First-principles data

- reaction 1/2 [RhCl(PF3)2]2(g) + 1/2 SiH4(g) → Rh(s) + 2 PF3(g) + 1/2 SiCl2(g) + H2(g): rev-vdW-DF2 (remark: this method missed its lab check, putting depositions too far uphill) electronic energy change of the reaction, ΔE 0.95 eV, ΔG at 200 °C with each gas at 1 bar -1.07 eV, ΔG at 300 °C with each gas at 1 bar -1.44 eV, ΔG at 400 °C with each gas at 1 bar -1.82 eV
- clean Cu(111) surface, (cyclopentadienyl)tris(dimethylamido)hafnium adsorbed on a full inhibitor layer of hexanethiol (bound by HexSH → C6H13S* + ½ H2; 6.1 per nm²), 10 Pa gas pressure, 1.48 nm² cell: transition-state theory on r2SCAN+rVV10 (remark: not checked against measurements; with estimated vibrations) log10 of the equilibrium fractional coverage of the molecular (non-dissociated) precursor state at 250 °C, ignoring its reactions -11.3
- one Mg atom on suspended single-layer 1H-TaS₂ with two vertically aligned S vacancies, one per face, at the top of the penetration barrier: rev-vdW-DF2 vertical distance from the sheet midplane 0.74 Å, q_Bader(Mg) 1.39 e, Hirshfeld spin moment of Mg 0.00 μ_B, total magnetic moment 0 μ_B, minimum Mg–S distance 2.50 Å, minimum Mg–Ta distance 2.99 Å
- (111) SrTiO₃/CaZrO₃ perovskite SL, 2 and 2 cation planes in turn, stress-free, space group R3, pseudocubic axes a ≤ b ≤ c: GGA-PBEsol (remark: not checked against measurements) lattice parameter a 3.969 Å, b-axis length 3.969 Å, unit-cell edge length c 3.969 Å, V/f.u. 62.51 Å³, mean interoctahedral B–X–B bond angle 156.0 deg, maximum lattice angle deviation from 90° 0.8 deg
- slab model of the orthorhombic Pca21 Hf₀.₅Zr₀.₅O₂ (001) surface (free-standing, 6 cation layers), c is the polar axis, cation planes alternate between Hf and Zr, top and bottom surfaces each gain 1 NH₃ per cell (26 Å²), face names follow the as-cut polarization: r2SCAN+rVV10 (remark: not checked against measurements; the film left that phase as it relaxed, and what it became depends on the search) surface excess energy per unit area relative to the parent crystal and gaseous NH₃ at 0 K, averaged over both sides 1.104 J m-2, total energy referenced to the bulk monoclinic (P21/c) crystal and isolated NH₃ molecules at T = 0 K 343.0 meV per cation
- amorphous multicomponent oxide with In, Ga and Zn cations in a mole ratio of 4:2:3, O atom (neighbours Zn at 1.94 Å (which has 4 O), Ga at 1.99 Å (5 O), In at 2.06 Å (5 O); 2.38 Å from the defect) at an O vacancy holding one H (charge -1; as H on metal; the missing O was bonded to 3 In and 1 Zn; nearest metals In at 2.2 Å, In at 2.2 Å, Zn at 2.3 Å, In at 2.3 Å and Ga at 3.2 Å): r²SCAN (remark: such values missed their lab check; a learned potential made the glass; it may ionize in a larger cell; metals trap two of the electrons, and in HSE06 such forms are almost never as stable as charge +1; the sign means little, as η is near 1) ¹⁷O C_Q 4.33 MHz, EFG asymmetry parameter η 0.93
- amorphous multicomponent oxide with In, Ga and Zn cations in a mole ratio of 5:1:6, O atom (bonded to 1 In and 3 Zn; 2.86 Å from the defect) at interstitial H (charge -1; as a hydroxyl; nearest metals Zn at 2.3 Å, Zn at 2.3 Å, Zn at 2.5 Å, In at 2.6 Å and Ga at 2.7 Å): r²SCAN (remark: such values missed their lab check; a learned potential made the glass; it may ionize in a larger cell; metals trap two of the electrons, and in HSE06 such forms are almost never as stable as charge +1; includes a lasting rearrangement of the glass) ¹⁷O C_Q -2.89 MHz, EFG asymmetry parameter η 0.10
- gaseous NH2I, name: iodoamine: ωB97M-V//ωB97X-D3(BJ) I 5p character of the orbital vacated on vertical ionization 72 %, N 2p character of the orbital vacated on vertical ionization 24 %, rms radius of the hole orbital for vertical ionization 1.7 Å
- AlClI(ads) → AlCl(ads) + I(ads) on NiAl(110) with mixed Al/Ni termination: rev-vdW-DF2 (remark: this method missed its lab check) energy barrier for the surface reaction from the adsorbed initial state 0.28 eV
- Si₃H₈* dissociation into SiH₃SiHSiH₃* and H* on the Si-terminated C49-TiSi₂(021) surface (a < c < b): optB88-vdW//rev-vdW-DF2 (remark: the same calculation in rev-vdW-DF2 missed its lab check; an adsorbate has partly split; further bonds break past the saddle) energy barrier for the surface reaction from the adsorbed initial state 0.01 eV
- ZrO₂:Lu (Pca2₁, 6.25% cation-site substitution, 1.56% of O sites vacant for charge balance), coherently strained (111) film, +2% biaxial, disorder represented by one Zr₃₀Lu₂O₆₃ quasirandom cell, single ferroelectric domain, 1-axis long, 3-axis parallel to the fluorite-referenced polarization: r²SCAN (remark: not checked against measurements) stress-form piezoelectric constant (e33) -1.27 C m⁻², stress-form piezoelectric constant (e31) -2.61 C m⁻², stress-form piezoelectric constant (e32) -2.12 C m⁻², stress-form piezoelectric constant (e15) -0.37 C m⁻², stress-form piezoelectric constant (e24) 0.78 C m⁻²
- interstitial H near the interface of GeO2 on Ge(001), 0.8 Å into the amorphous GeO2 from interface 1, bonded to 1 O at charge +1, bonded to 1 O at charge -1: HSE06 (remark: one site in one model; shallow levels aren't counted; includes a wider rearrangement of the stack; the H stays a proton, with its electrons on the stack's own atoms) energetically favored charge state with EF at the VBM of germanium 1 e, charge state of lowest formation energy at the Ge conduction band minimum -1 e